{"compound": "SiSn", "space_group": "No. 187", "system": "at 0.5 GPa", "method": "DFT (r2SCAN)", "computed band gap [eV]": 0.39}